{"formula": "bare Si(100) p(2×2) surface with tilted dimers", "case": "surface Si atom (bonded to 3 Si, and to Ge of the adsorbate; 0.4 Å below the adsorbate-free surface's top heavy atom) beside reacted GeCl4 (split into Cl2Ge (on Si) and 2 × Cl (on Si)), coverage = 0.85/nm2", "xc": "r2SCAN ΔSCF on r2SCAN+rVV10 geometries", "remark": "its lab check passed, but had no case like this; other products may be lower", "Si 2p3/2 binding energy (referenced to the vacuum level of the adsorbate-free surface, calibrated to one measured line) [eV]": 104.20, "XPS chemical shift of Si 2p3/2 from the substrate component [eV]": -0.04, "Si 2p3/2 initial-state shift vs. the substrate line [eV]": -0.07, "Si 2p3/2 final-state shift vs. the substrate line [eV]": 0.03}
{"formula": "dried amorphous SiO₂ surface with strained, exposed Si and a free OH density of 1.4 nm⁻²", "case": "surface Si atom (bonded to 3 O, and to O of the adsorbate; 1.5 Å below the adsorbate-free surface's top heavy atom) beside reacted hexafluoroacetylacetone (enol) (split into C5HF6O2 (on Si) and H (on O)), coverage = 0.69/nm2", "xc": "r2SCAN ΔSCF on r2SCAN+rVV10 geometries", "remark": "its lab check passed, but had no case like this; one small patch, and a learned potential made the glass; the surface is metastable, as it has a lower form; other products may be lower", "Si 2p3/2 binding energy (referenced to the vacuum level of the adsorbate-free surface, calibrated to one measured line) [eV]": 109.24, "XPS chemical shift of Si 2p3/2 from the substrate component [eV]": 0.43, "Si 2p3/2 initial-state shift vs. the substrate line [eV]": 0.44, "Si 2p3/2 final-state shift vs. the substrate line [eV]": -0.01}